{"compound": "gaseous RhI4", "system": "name: rhodium tetraiodide", "method": "binary-encounter-Bethe (BEB) theory on G0W0 levels//ωB97X-D3(BJ)", "remark": "not checked against measurements", "electron-impact TICS at 10 eV [Å²]": 0.839, "electron-impact TICS at 12 eV [Å²]": 3.75, "electron-impact TICS at 15 eV [Å²]": 9.13, "electron-impact TICS at 20 eV [Å²]": 15.9, "electron-impact TICS at 30 eV [Å²]": 23.7, "electron-impact TICS at 50 eV [Å²]": 28.0}
{"compound": "gaseous PMe2(NEt2)", "system": "name: (diethylamino)dimethylphosphine", "method": "binary-encounter-Bethe (BEB) theory on G0W0 levels//ωB97X-D3(BJ)", "remark": "not checked against measurements", "electron-impact TICS at 10 eV [Å²]": 0.616, "electron-impact TICS at 12 eV [Å²]": 1.41, "electron-impact TICS at 15 eV [Å²]": 3.79, "electron-impact TICS at 20 eV [Å²]": 9.43, "electron-impact TICS at 30 eV [Å²]": 17.5, "electron-impact TICS at 50 eV [Å²]": 23.8}
{"compound": "gaseous BF2(OH2)", "system": "name: aquadifluoroboron", "method": "binary-encounter-Bethe (BEB) theory on G0W0 levels//ωB97X-D3(BJ)", "remark": "not checked against measurements", "electron-impact TICS at 10 eV [Å²]": 0.162, "electron-impact TICS at 12 eV [Å²]": 0.332, "electron-impact TICS at 15 eV [Å²]": 0.548, "electron-impact TICS at 20 eV [Å²]": 1.48, "electron-impact TICS at 30 eV [Å²]": 3.48, "electron-impact TICS at 50 eV [Å²]": 5.56}
{"compound": "gaseous InH2(SiMe3)", "system": "name: dihydrido(trimethylsilyl)indium", "method": "binary-encounter-Bethe (BEB) theory on G0W0 levels//ωB97X-D3(BJ)", "remark": "not checked against measurements", "electron-impact TICS at 10 eV [Å²]": 0.290, "electron-impact TICS at 12 eV [Å²]": 1.29, "electron-impact TICS at 15 eV [Å²]": 3.43, "electron-impact TICS at 20 eV [Å²]": 7.95, "electron-impact TICS at 30 eV [Å²]": 13.8, "electron-impact TICS at 50 eV [Å²]": 18.2}
{"compound": "gaseous SiH(NsBu2)", "system": "name: (di-sec-butylamido)hydridosilicon", "method": "binary-encounter-Bethe (BEB) theory on G0W0 levels//ωB97X-D3(BJ)", "remark": "not checked against measurements", "electron-impact TICS at 10 eV [Å²]": 0.627, "electron-impact TICS at 12 eV [Å²]": 1.62, "electron-impact TICS at 15 eV [Å²]": 4.71, "electron-impact TICS at 20 eV [Å²]": 11.5, "electron-impact TICS at 30 eV [Å²]": 21.2, "electron-impact TICS at 50 eV [Å²]": 28.6}
{"compound": "gaseous AlH(NH2)2", "system": "name: diamidohydridoaluminium", "method": "binary-encounter-Bethe (BEB) theory on G0W0 levels//ωB97X-D3(BJ)", "remark": "not checked against measurements", "electron-impact TICS at 10 eV [Å²]": 0.0463, "electron-impact TICS at 12 eV [Å²]": 0.525, "electron-impact TICS at 15 eV [Å²]": 1.65, "electron-impact TICS at 20 eV [Å²]": 3.75, "electron-impact TICS at 30 eV [Å²]": 6.56, "electron-impact TICS at 50 eV [Å²]": 8.71}
{"compound": "gaseous SnMeBr", "system": "name: bromo(methyl)tin", "method": "binary-encounter-Bethe (BEB) theory on G0W0 levels//ωB97X-D3(BJ)", "remark": "not checked against measurements", "electron-impact TICS at 10 eV [Å²]": 0.307, "electron-impact TICS at 12 eV [Å²]": 1.42, "electron-impact TICS at 15 eV [Å²]": 3.44, "electron-impact TICS at 20 eV [Å²]": 6.66, "electron-impact TICS at 30 eV [Å²]": 10.3, "electron-impact TICS at 50 eV [Å²]": 12.5}
{"compound": "gaseous InHMe2", "system": "name: hydridodimethylindium", "method": "binary-encounter-Bethe (BEB) theory on G0W0 levels//ωB97X-D3(BJ)", "remark": "not checked against measurements", "electron-impact TICS at 10 eV [Å²]": 0.0971, "electron-impact TICS at 12 eV [Å²]": 0.725, "electron-impact TICS at 15 eV [Å²]": 2.00, "electron-impact TICS at 20 eV [Å²]": 4.65, "electron-impact TICS at 30 eV [Å²]": 8.23, "electron-impact TICS at 50 eV [Å²]": 11.1}
{"compound": "gaseous RhI(CO)2", "system": "name: dicarbonyliodorhodium", "method": "binary-encounter-Bethe (BEB) theory on G0W0 levels//ωB97X-D3(BJ)", "remark": "not checked against measurements", "electron-impact TICS at 10 eV [Å²]": 0.476, "electron-impact TICS at 12 eV [Å²]": 1.89, "electron-impact TICS at 15 eV [Å²]": 4.20, "electron-impact TICS at 20 eV [Å²]": 7.56, "electron-impact TICS at 30 eV [Å²]": 12.6, "electron-impact TICS at 50 eV [Å²]": 16.4}
{"compound": "gaseous MoH(CO)5", "system": "name: pentacarbonylhydridomolybdenum", "method": "binary-encounter-Bethe (BEB) theory on G0W0 levels//ωB97X-D3(BJ)", "remark": "not checked against measurements", "electron-impact TICS at 10 eV [Å²]": 0.672, "electron-impact TICS at 12 eV [Å²]": 1.64, "electron-impact TICS at 15 eV [Å²]": 3.04, "electron-impact TICS at 20 eV [Å²]": 6.78, "electron-impact TICS at 30 eV [Å²]": 13.3, "electron-impact TICS at 50 eV [Å²]": 19.0}
{"compound": "gaseous CoCl2(SMe2)", "system": "name: dichloro(dimethyl sulfide)cobalt", "method": "binary-encounter-Bethe (BEB) theory on Hartree-Fock orbitals with an ωB97M-V threshold", "remark": "not checked against measurements", "electron-impact TICS at 10 eV [Å²]": 0.0144, "electron-impact TICS at 12 eV [Å²]": 0.330}
{"compound": "gaseous BHF", "system": "name: fluorohydridoboron", "method": "binary-encounter-Bethe (BEB) theory on G0W0 levels//ωB97X-D3(BJ)", "remark": "not checked against measurements", "electron-impact TICS at 10 eV [Å²]": 0.0541, "electron-impact TICS at 12 eV [Å²]": 0.213, "electron-impact TICS at 15 eV [Å²]": 0.422, "electron-impact TICS at 20 eV [Å²]": 0.958, "electron-impact TICS at 30 eV [Å²]": 2.03, "electron-impact TICS at 50 eV [Å²]": 3.01}
{"compound": "gaseous Ni(C2Me2)(CO)3", "system": "name: (2-butyne)tricarbonylnickel", "method": "binary-encounter-Bethe (BEB) theory on Hartree-Fock orbitals with an ωB97M-V threshold", "remark": "not checked against measurements; its ionization threshold is unsure", "electron-impact TICS at 10 eV [Å²]": 0.326}
{"compound": "gaseous PH2(SH)", "system": "name: (sulfanyl)phosphine", "method": "binary-encounter-Bethe (BEB) theory on G0W0 levels//ωB97X-D3(BJ)", "remark": "not checked against measurements", "electron-impact TICS at 10 eV [Å²]": 0.000332, "electron-impact TICS at 12 eV [Å²]": 0.689, "electron-impact TICS at 15 eV [Å²]": 1.95, "electron-impact TICS at 20 eV [Å²]": 4.22, "electron-impact TICS at 30 eV [Å²]": 7.09, "electron-impact TICS at 50 eV [Å²]": 8.86}
{"compound": "gaseous Mo(NtBu)Br2", "system": "name: dibromo(tert-butylimido)molybdenum", "method": "binary-encounter-Bethe (BEB) theory on G0W0 levels//ωB97X-D3(BJ)", "remark": "not checked against measurements", "electron-impact TICS at 10 eV [Å²]": 0.249, "electron-impact TICS at 12 eV [Å²]": 1.65, "electron-impact TICS at 15 eV [Å²]": 5.33, "electron-impact TICS at 20 eV [Å²]": 11.8, "electron-impact TICS at 30 eV [Å²]": 20.2, "electron-impact TICS at 50 eV [Å²]": 26.4}
{"compound": "gaseous TePhCl", "system": "name: chloro(phenyl)tellurium", "method": "binary-encounter-Bethe (BEB) theory on Hartree-Fock orbitals with an ωB97M-V threshold", "remark": "not checked against measurements", "electron-impact TICS at 10 eV [Å²]": 0.688, "electron-impact TICS at 12 eV [Å²]": 2.01, "electron-impact TICS at 15 eV [Å²]": 4.50, "electron-impact TICS at 20 eV [Å²]": 8.93, "electron-impact TICS at 30 eV [Å²]": 15.0, "electron-impact TICS at 50 eV [Å²]": 19.7}
{"compound": "gaseous InH2(NH2)", "system": "name: amidodihydridoindium", "method": "binary-encounter-Bethe (BEB) theory on G0W0 levels//ωB97X-D3(BJ)", "remark": "not checked against measurements", "electron-impact TICS at 10 eV [Å²]": 0.0882, "electron-impact TICS at 12 eV [Å²]": 0.568, "electron-impact TICS at 15 eV [Å²]": 1.63, "electron-impact TICS at 20 eV [Å²]": 3.40, "electron-impact TICS at 30 eV [Å²]": 5.74, "electron-impact TICS at 50 eV [Å²]": 7.76}
{"compound": "gaseous AlMe2(SiCl3)", "system": "name: dimethyl(trichlorosilyl)aluminium", "method": "binary-encounter-Bethe (BEB) theory on G0W0 levels//ωB97X-D3(BJ)", "remark": "not checked against measurements", "electron-impact TICS at 10 eV [Å²]": 0.0391, "electron-impact TICS at 12 eV [Å²]": 0.623, "electron-impact TICS at 15 eV [Å²]": 3.39, "electron-impact TICS at 20 eV [Å²]": 9.25, "electron-impact TICS at 30 eV [Å²]": 16.8, "electron-impact TICS at 50 eV [Å²]": 22.3}
{"compound": "gaseous MoCl4", "system": "name: molybdenum tetrachloride", "method": "binary-encounter-Bethe (BEB) theory on G0W0 levels//ωB97X-D3(BJ)", "remark": "not checked against measurements", "electron-impact TICS at 10 eV [Å²]": 0.0915, "electron-impact TICS at 12 eV [Å²]": 0.354, "electron-impact TICS at 15 eV [Å²]": 2.51, "electron-impact TICS at 20 eV [Å²]": 7.16, "electron-impact TICS at 30 eV [Å²]": 13.0, "electron-impact TICS at 50 eV [Å²]": 17.5}
{"compound": "gaseous Mn(OH)(CO)3", "system": "name: tricarbonyl(hydroxo)manganese", "method": "binary-encounter-Bethe (BEB) theory on Hartree-Fock orbitals with an ωB97M-V threshold", "remark": "not checked against measurements; its ionization threshold is unsure", "electron-impact TICS at 10 eV [Å²]": 0.0911, "electron-impact TICS at 12 eV [Å²]": 0.354, "electron-impact TICS at 15 eV [Å²]": 0.950}
{"compound": "gaseous CuCl(C2H4)", "system": "name: chloro(ethylene)copper", "method": "binary-encounter-Bethe (BEB) theory on G0W0 levels//ωB97X-D3(BJ)", "remark": "not checked against measurements", "electron-impact TICS at 10 eV [Å²]": 0.0601, "electron-impact TICS at 12 eV [Å²]": 0.639, "electron-impact TICS at 15 eV [Å²]": 1.80, "electron-impact TICS at 20 eV [Å²]": 3.90, "electron-impact TICS at 30 eV [Å²]": 7.29, "electron-impact TICS at 50 eV [Å²]": 10.5}
{"compound": "gaseous GaFCl", "system": "name: chlorofluorogallium", "method": "binary-encounter-Bethe (BEB) theory on G0W0 levels//ωB97X-D3(BJ)", "remark": "not checked against measurements", "electron-impact TICS at 10 eV [Å²]": 0.0123, "electron-impact TICS at 12 eV [Å²]": 0.145, "electron-impact TICS at 15 eV [Å²]": 0.888, "electron-impact TICS at 20 eV [Å²]": 2.52, "electron-impact TICS at 30 eV [Å²]": 4.71, "electron-impact TICS at 50 eV [Å²]": 6.69}
{"compound": "gaseous Ga(SiMe3)Cl2", "system": "name: dichloro(trimethylsilyl)gallium", "method": "binary-encounter-Bethe (BEB) theory on G0W0 levels//ωB97X-D3(BJ)", "remark": "not checked against measurements", "electron-impact TICS at 10 eV [Å²]": 0.0235, "electron-impact TICS at 12 eV [Å²]": 0.586, "electron-impact TICS at 15 eV [Å²]": 3.25, "electron-impact TICS at 20 eV [Å²]": 8.86, "electron-impact TICS at 30 eV [Å²]": 16.2, "electron-impact TICS at 50 eV [Å²]": 21.7}
{"compound": "gaseous SnHMe", "system": "name: hydrido(methyl)tin", "method": "binary-encounter-Bethe (BEB) theory on G0W0 levels//ωB97X-D3(BJ)", "remark": "not checked against measurements", "electron-impact TICS at 10 eV [Å²]": 0.482, "electron-impact TICS at 12 eV [Å²]": 1.34, "electron-impact TICS at 15 eV [Å²]": 2.61, "electron-impact TICS at 20 eV [Å²]": 4.84, "electron-impact TICS at 30 eV [Å²]": 7.35, "electron-impact TICS at 50 eV [Å²]": 8.69}
{"compound": "gaseous CH3I", "system": "name: iodomethane", "method": "binary-encounter-Bethe (BEB) theory on G0W0 levels//ωB97X-D3(BJ)", "remark": "not checked against measurements", "electron-impact TICS at 10 eV [Å²]": 0.122, "electron-impact TICS at 12 eV [Å²]": 0.984, "electron-impact TICS at 15 eV [Å²]": 2.34, "electron-impact TICS at 20 eV [Å²]": 4.48, "electron-impact TICS at 30 eV [Å²]": 7.13, "electron-impact TICS at 50 eV [Å²]": 8.75}
{"compound": "gaseous RuH2(CO)3", "system": "name: tricarbonyldihydridoruthenium", "method": "binary-encounter-Bethe (BEB) theory on G0W0 levels//ωB97X-D3(BJ)", "remark": "not checked against measurements", "electron-impact TICS at 10 eV [Å²]": 0.114, "electron-impact TICS at 12 eV [Å²]": 0.863, "electron-impact TICS at 15 eV [Å²]": 2.26, "electron-impact TICS at 20 eV [Å²]": 5.22, "electron-impact TICS at 30 eV [Å²]": 10.1, "electron-impact TICS at 50 eV [Å²]": 14.3}
{"compound": "gaseous WCl5(SMe)", "system": "name: pentachloro(methanethiolato)tungsten", "method": "binary-encounter-Bethe (BEB) theory on G0W0 levels//ωB97X-D3(BJ)", "remark": "not checked against measurements", "electron-impact TICS at 10 eV [Å²]": 0.0312, "electron-impact TICS at 12 eV [Å²]": 1.02, "electron-impact TICS at 15 eV [Å²]": 4.85, "electron-impact TICS at 20 eV [Å²]": 12.2, "electron-impact TICS at 30 eV [Å²]": 21.7, "electron-impact TICS at 50 eV [Å²]": 28.6}
{"compound": "gaseous PCl4", "system": "name: phosphorus tetrachloride", "method": "binary-encounter-Bethe (BEB) theory on G0W0 levels//ωB97X-D3(BJ)", "remark": "not checked against measurements", "electron-impact TICS at 10 eV [Å²]": 0.0984, "electron-impact TICS at 12 eV [Å²]": 0.345, "electron-impact TICS at 15 eV [Å²]": 2.35, "electron-impact TICS at 20 eV [Å²]": 6.45, "electron-impact TICS at 30 eV [Å²]": 12.0, "electron-impact TICS at 50 eV [Å²]": 16.2}
{"compound": "gaseous TiH(iPr)3", "system": "name: hydridotriisopropyltitanium", "method": "binary-encounter-Bethe (BEB) theory on G0W0 levels//ωB97X-D3(BJ)", "remark": "not checked against measurements", "electron-impact TICS at 10 eV [Å²]": 0.622, "electron-impact TICS at 12 eV [Å²]": 1.83, "electron-impact TICS at 15 eV [Å²]": 5.32, "electron-impact TICS at 20 eV [Å²]": 12.9, "electron-impact TICS at 30 eV [Å²]": 23.3, "electron-impact TICS at 50 eV [Å²]": 31.3}
{"compound": "gaseous GeMe(vinyl)", "system": "name: methyl(vinyl)germanium", "method": "binary-encounter-Bethe (BEB) theory on G0W0 levels//ωB97X-D3(BJ)", "remark": "not checked against measurements", "electron-impact TICS at 10 eV [Å²]": 0.423, "electron-impact TICS at 12 eV [Å²]": 1.34, "electron-impact TICS at 15 eV [Å²]": 2.91, "electron-impact TICS at 20 eV [Å²]": 5.88, "electron-impact TICS at 30 eV [Å²]": 9.80, "electron-impact TICS at 50 eV [Å²]": 12.5}
{"compound": "gaseous SCl", "system": "name: sulfur monochloride", "method": "binary-encounter-Bethe (BEB) theory on G0W0 levels//ωB97X-D3(BJ)", "remark": "not checked against measurements", "electron-impact TICS at 10 eV [Å²]": 0.0261, "electron-impact TICS at 12 eV [Å²]": 0.425, "electron-impact TICS at 15 eV [Å²]": 1.26, "electron-impact TICS at 20 eV [Å²]": 3.04, "electron-impact TICS at 30 eV [Å²]": 5.31, "electron-impact TICS at 50 eV [Å²]": 6.96}
{"compound": "gaseous PH2(NiPr2)", "system": "name: (diisopropylamino)phosphine", "method": "binary-encounter-Bethe (BEB) theory on Hartree-Fock orbitals with an ωB97M-V threshold", "remark": "not checked against measurements", "electron-impact TICS at 10 eV [Å²]": 0.400, "electron-impact TICS at 12 eV [Å²]": 1.14, "electron-impact TICS at 15 eV [Å²]": 2.90, "electron-impact TICS at 20 eV [Å²]": 7.69, "electron-impact TICS at 30 eV [Å²]": 14.9, "electron-impact TICS at 50 eV [Å²]": 20.9}